Simulation summary

Sn at the Si position (Sn_{Si}) in zircon-type ZrSiO4 was studied in HSE06 (remark: this charge state isn't settled), where its Sn–O nearest-neighbour bond length for charge -2 equals 2.05 angstrom and its off-center displacement of Sn (charge state -2) equals 0.63 angstrom.